Crystal  Symmetry  Functional  Remark  Net magnetic moment [μB per atom]
Sr2Sn  Pnma  HSE06+D3  -  0.0
CoCrO4  Cmcm, no. 63  DFT-HSE06  -  0.0
Ba3Zn5In2O11  F-43m, no. 216  DFT-HSE06  -  0.0
GaAl(PO4)2  P3221, no. 154  DFT-r2SCAN  -  0.0
SmZn12  I4/mmm, no. 139  DFT-r2SCAN  4f moments left out  0.0
LiMg24Ni7O32  P4/mmm, no. 123  DFT-r2SCAN  -  0.0
Ba4MgSn11O16  Pm  r²SCANh  -  0.0
DyRh3B  Pm-3m, no. 221  DFT-r2SCAN  4f moments left out; the magnetic order is undecided  0.1
Mn16Rh15GaSi16  Cm, no. 8  DFT-PBEsol  -  1.1
defect chalcopyrite ZnAl2Se4  -  DFT-HSE06  -  0.0
CoSn8  P-62m, no. 189  r²SCAN+rVV10  -  0.0
Pb3TeSe2  P-3m1, no. 164  r²SCAN+rVV10  -  0.0
Cs3Tb2Br9  R-3c  r²SCAN+rVV10  4f moments left out  0.0
Ag3AsSe4  I-42m, no. 121  DFT-r2SCAN  -  0.0
Hg5O4Cl2  Ibam  DFT-r2SCAN  -  0.0
Hf5Se  C2/m, no. 12  DFT-r2SCAN  -  0.0
HfNbC2  P4/mmm, no. 123  DFT-r2SCAN  -  0.0
Sc5Sb2  Cmcm, no. 63  r²SCAN+rVV10  the magnetic order is undecided  0.1
NiAu  P4/nmm, no. 129  DFT-r2SCAN  the magnetic order is undecided  0.0
V2O5  Pmmn  DFT-HSE06  -  0.0
Co7PdSi16  Fm-3m, no. 225  DFT-r2SCAN  -  0.0
Y2Fe2Ga2C  C2/m, no. 12  DFT-PBEsol  -  0.0
KSnSb  P63mc, no. 186  r²SCAN+rVV10  -  0.0
G-phase V6Ni16Si7  -  DFT-r2SCAN  -  0.1
ScTi2N2  Immm, no. 71  DFT-r2SCAN  -  0.0
U3Ni3Sb4  I-43d, no. 220  DFT-r2SCAN  the magnetic order is undecided  0.0
Zn5TeS4  R3m, no. 160  r²SCAN+rVV10  -  0.0
LiHf2Al5  Pbam, no. 55  DFT-r2SCAN  -  0.0
SrMgAg5  I-4m2, no. 119  revTPSS  -  0.0
Mg2CdS3  Fdd2, no. 43  r²SCANh  -  0.0
TaI2Cl2  Immm, no. 71  r²SCAN+rVV10  -  0.0
KLiO  Cmce, no. 64  DFT-r2SCAN  -  0.0